Simulation summary

Crystal  Symmetry  System  Method  Result
Be₂Mg₃Se₂Te₃  R3m  biaxially strained by +2% in the (0001) plane, cell otherwise fixed  SCAN+rVV10  mean electron mass 0.24 electron masses
PdCoSn6  R-3  -  r²SCAN  density of states within about 0.2 eV of the Fermi level 0.595 states/eV per atom